First-principles data

LAK gives Al2AsGaInN3 [Pm, no. 6] a computed energy gap of 0.00 eV.